Computed values

[r2SCAN+rVV10] ReVSe₄ (space group P-6m2, no. 187): density of states within about 0.2 eV of the Fermi energy = 0.532 states/eV per atom, spin polarisation of the electronic states near the Fermi level = 5.10 %, largest on-site spin moment = 0.842 μB
[optB86b-vdW] Ge-IV: density of states within about 0.2 eV of the Fermi energy = 0.203 states/eV per atom
[DFT (PBEsol)] ordered CuTlS₀.₅Se₁.₅ (space group C2, no. 5) (remark: doubtful): density of states within about 0.2 eV of the Fermi energy = 0.091 states/eV per atom
[PW91] FePt (space group Pm-3m) (remark: not the ground state): density of states within about 0.2 eV of the Fermi energy = 1.303 states/eV per atom, Fermi velocity averaged over the Fermi surface = 3.266 10⁵ m/s, spin polarisation of the electronic states near the Fermi level = -80.15 %, largest on-site spin moment = 2.913 μB [experiment: FePt (CuAuI type, P4/mmm): ordered moment = 2.8 μB (for Fe, 300 K, ordered, moment parallel to c, neutron diffraction)]
[DFT (PBE)] Co₃Rh₃WTa (space group P-4m2, no. 115): density of states within about 0.2 eV of the Fermi energy = 0.794 states/eV per atom, spin polarisation of the electronic states near the Fermi level = 10.06 %, largest on-site spin moment = 0.275 μB
[DFT (PBE)] Sn₂Cu₂AgPd₃ (space group Pm, no. 6): density of states within about 0.2 eV of the Fermi energy = 0.382 states/eV per atom
[DFT-LDA] NiFe₃O₄ (space group Pmmm, no. 47), +1% biaxial strain in the (001) plane (remark: doubtful): density of states within about 0.2 eV of the Fermi energy = 0.827 states/eV per atom, spin polarisation of the electronic states near the Fermi level = -63.11 %
[DFT (PBE)] CoAgGa2 (space group Amm2): density of states within about 0.2 eV of the Fermi energy = 0.485 states/eV per atom, Fermi velocity averaged over the Fermi surface = 5.439 10⁵ m/s
[DFT (PBE)] inverse perovskite InSc₃N, -1% biaxial strain in the (001) plane: density of states within about 0.2 eV of the Fermi energy = 0.486 states/eV per atom, strain energy per atom = 2.726 meV atom⁻¹, average in-plane stress (tensile positive) = -2.496 GPa
[MS2] Al₂ZnS₄, 2D slab: density of states within about 0.2 eV of the Fermi energy = 0.168 states/eV per atom
[TPSS] NiCo₆Rh (space group Pm, no. 6): density of states within about 0.2 eV of the Fermi energy = 1.098 states/eV per atom, spin polarisation of the electronic states near the Fermi level = -63.44 %, largest on-site spin moment = 1.736 μB
[PBE+rVV10L] ordered VS₁.₅Te₀.₅ (space group P3m1, no. 156): density of states within about 0.2 eV of the Fermi energy = 0.600 states/eV per atom, spin polarisation of the electronic states near the Fermi level = -47.11 %, largest on-site spin moment = 0.778 μB
[DFT (PBE)] MoW₂N₃ (space group P-6m2, no. 187), -1% biaxial strain in the (0001) plane: density of states within about 0.2 eV of the Fermi energy = 0.516 states/eV per atom, strain energy per atom = 4.411 meV atom⁻¹, average in-plane stress (tensile positive) = -6.957 GPa
[LDA (VWN)] NbHfSe₄, 2D slab, +1% uniaxial strain in its plane, at right angles to a shortest lattice vector: density of states within about 0.2 eV of the Fermi energy = 0.434 states/eV per atom
[DFT (PBEsol)] rock salt InSb (space group Fm-3m, no. 225), +1% biaxial strain in the (001) plane: density of states within about 0.2 eV of the Fermi energy = 0.628 states/eV per atom, Fermi velocity averaged over the Fermi surface = 10.05 10⁵ m/s, strain energy per atom = 2.129 meV atom⁻¹, average in-plane stress (tensile positive) = 1.172 GPa
[DFT (PBEsol)] WTiO4 (space group Cmmm), +3% uniaxial strain along [010]: density of states within about 0.2 eV of the Fermi energy = 0.580 states/eV per atom, strain energy per atom = 11.69 meV atom⁻¹, tension-positive uniaxial stress = 11.75 GPa
[r2SCAN meta-GGA] InB2P3 (space group Fmm2) (remark: doubtful): density of states within about 0.2 eV of the Fermi energy = 0.074 states/eV per atom
[DFT (PBEsol)] TiFeLaBaO₆ (space group F-43m, no. 216): density of states within about 0.2 eV of the Fermi energy = 0.418 states/eV per atom, spin polarisation of the electronic states near the Fermi level = -99.92 %, largest on-site spin moment = 0.932 μB
[DFT-LDA] Mn₂As (space group P4/nmm, no. 129), +2.4% uniaxial strain along [110]: density of states within about 0.2 eV of the Fermi energy = 0.538 states/eV per atom, spin polarisation of the electronic states near the Fermi level = -49.92 %, largest on-site spin moment = 3.165 μB [experiment: unstrained Mn2As (Cu2Sb (C38) type, P4/nmm): ordered moment = 3.5 μB (for Mn, 298 K, B site, neutron diffraction)]
[rSCAN] InNi₃ (space group Pm-3m, no. 221): density of states within about 0.2 eV of the Fermi energy = 0.727 states/eV per atom, Fermi velocity averaged over the Fermi surface = 2.968 10⁵ m/s, spin polarisation of the electronic states near the Fermi level = -65.39 %, largest on-site spin moment = 0.327 μB
[DFT-LDA] Ga₂NAs (space group R3m, no. 160): density of states within about 0.2 eV of the Fermi energy = 0.133 states/eV per atom
[DFT (PBE)] Ru₄Nb₃Ti (space group P4/mmm, no. 123), -1.2% biaxial strain in the (001) plane: density of states within about 0.2 eV of the Fermi energy = 1.177 states/eV per atom, strain energy per atom = 4.250 meV atom⁻¹, average in-plane stress (tensile positive) = -2.650 GPa
[DFT-LDA] CdRuPBi (space group R3m, no. 160): density of states within about 0.2 eV of the Fermi energy = 0.597 states/eV per atom, Fermi velocity averaged over the Fermi surface = 4.677 10⁵ m/s
[DFT (PBE)] L10 NiFe: density of states within about 0.2 eV of the Fermi energy = 0.618 states/eV per atom, spin polarisation of the electronic states near the Fermi level = -29.77 %, largest on-site spin moment = 2.531 μB [experiment: Fe0.5Ni0.5 (alloy, Fm-3m): ordered moment = 2.6 μB (for Fe, neutron diffraction and magnetometry)]